{"compound": "RuCuNiAl3", "space_group": "P3m1", "method": "PET-OMat-S (machine-learned potential)", "K0 [GPa]": 155}
{"compound": "In4BPSb4", "space_group": "R3m", "method": "DFT-PBEsol", "crystallographic density Dx [g/cm³]": 5.606, "⟨dNN⟩ [angstrom]": 2.578, "cell length a [angstrom]": 4.334, "c lattice constant [angstrom]": 53.98, "mean distance between the boron site and the 4 closest atoms [angstrom]": 2.501}
{"compound": "Ba4CuZn", "space_group": "P4/mmm", "method": "DFT-HSE06", "cell volume per atom [Å³/atom]": 43.3}
{"compound": "ScAl3N4", "space_group": "Amm2", "system": "at 2 GPa", "method": "DFT-PBEsol", "cell volume per atom [Å³/atom]": 11.3}
{"compound": "Cd3Zn3SeTe5", "space_group": "P3m1", "system": "+3% uniaxial strain along [0001], other dimensions held", "method": "DFT-HSE06", "remark": "without LO-TO splitting", "ω_max(Γ) [cm^-1]": 206}
{"compound": "ScRuZn2", "space_group": "I4/mmm", "system": "on the lattice of YRuZn2", "method": "optB88-vdW", "DOS near EF (about ±0.2 eV) [states/eV per atom]": 0.472, "Fermi velocity averaged over the Fermi surface [10⁵ m/s]": 5.221}
{"compound": "MgCd3SeTe3", "space_group": "P3m1", "system": "+1.5% uniaxial strain along [11-20], other dimensions held", "method": "rMS-RPBEl", "theoretical bandgap energy [eV]": 0.83}
{"compound": "SrZnHgAl2", "space_group": "Cmcm", "method": "PET-OMAD-S (machine-learned potential)", "cell volume per atom [Å³/atom]": 21.4}
{"compound": "TaNi2Cu", "space_group": "I4/mmm", "system": "on the lattice of HfNi2Cu", "method": "DFT-r2SCAN", "magnetic moment per atom [μ_B/atom]": 0.00}
{"compound": "MnP-type WP", "space_group": "Pnma", "system": "+4.5% biaxial strain in the (001) plane, other dimensions held", "method": "DFT-HSE06", "theoretical bandgap energy [eV]": 0.00, "experiment": "unstrained WP (B31, Pnma): band gap 0 eV (a metal, no gap)"}
{"compound": "Na2AgBr3", "space_group": "Immm", "method": "HISS+SOC", "theoretical bandgap energy [eV]": 4.08}
{"compound": "Li7TaO6", "space_group": "R3", "system": "-1.2% uniaxial strain along [0001]", "method": "r2SCAN50+SOC", "theoretical smallest direct gap [eV]": 9.736}
{"compound": "rock-salt ZnO", "space_group": "Fm-3m", "method": "DFT-r2SCAN", "cell length a [angstrom]": 4.268, "crystallographic density Dx [g/cm³]": 6.955, "⟨dNN⟩ [angstrom]": 2.134, "d_min(O–first shell) [angstrom]": 2.134, "largest O–ligand distance in the first coordination shell [angstrom]": 2.134, "experiment": "a = 4.275 Å (rocksalt, high-pressure phase, X-ray diffraction), density 6.91 g/cm³ (rock salt)"}
{"compound": "V2MoRu", "space_group": "P4/mmm", "method": "DFT-r2SCAN", "cell volume per atom [Å³/atom]": 13.8}
{"compound": "RbScS2", "space_group": "P63/mmc", "method": "PET-OMAD-S+D3(BJ) (machine-learned potential)", "heat of formation [eV/atom]": -1.94}
{"compound": "hexagonal GeSb4Te7", "space_group": "P-3m1", "method": "rVV10", "cell volume per atom [Å³/atom]": 33.1}
{"compound": "CaIn4Bi2", "space_group": "C2/m", "method": "DFT-PBEsol", "wavenumber of the lowest-lying optical phonon at the Brillouin zone centre (negative if imaginary) [cm^-1]": 39.99}
{"compound": "Rb4Na2AsP", "space_group": "P-6m2", "method": "PET-OMat-S+D3(BJ) (machine-learned potential)", "K0 [GPa]": 15}
{"compound": "tellurobismuthite (Bi2Te3)", "system": "at 3 GPa", "method": "HSE06+D3(BJ)", "theoretical smallest direct gap [eV]": 0.618, "experiment": "Bi2Te3 (R-3m) at ambient pressure: smallest direct gap 0.18 eV"}
{"compound": "Al7In", "space_group": "Fm-3m", "method": "DFT-PBEsol", "wavenumber of the lowest-lying optical phonon at the Brillouin zone centre (negative if imaginary) [cm^-1]": 67.51}
{"compound": "LaAlF6", "space_group": "Fm-3m", "method": "DFT-PBEsol", "wavenumber of the lowest-lying optical phonon at the Brillouin zone centre (negative if imaginary) [cm^-1]": 17.27, "⟨ε∞⟩": 1.987, "static refractive index n(0) averaged over directions": 1.410, "birefringence (ne − no)": 0.000}
{"compound": "chalcostibite CuSbS2", "method": "rVV10", "wavenumber of the lowest-lying optical phonon at the Brillouin zone centre (negative if imaginary) [cm^-1]": 31.74}
{"compound": "LaCo2Al", "space_group": "R-3m", "system": "on the lattice of LaPd2Al", "method": "HSE12s", "remark": "doubtful; without LO-TO splitting", "ω_max(Γ) [cm^-1]": 295}
{"compound": "TiMo4AlC2", "space_group": "P-6m2", "method": "WC", "remark": "doubtful: it includes the strain energy of another functional's geometry", "heat of formation [eV/atom]": -0.18}